DFT results

OsRuAs<sub>4</sub> (P2/m, monoclinic) was studied in PET-MAD-S 1.6 (machine-learned potential), where its lowest optical phonon at the zone centre (negative if imaginary) equals 131.2 cm⁻¹, its mean lattice thermal conductivity at 300 K equals 24.81 W/(m K) and its mean lattice thermal conductivity at 300 K with a single isotope of each element equals 25.95 W/(m K). Within r2SCAN, MgZn<sub>4</sub>S<sub>5</sub> (R3m, rhombohedral) (on the lattice of MgCd4S5) is found to have a lowest optical phonon at the zone centre (negative if imaginary) of 45.54 cm⁻¹.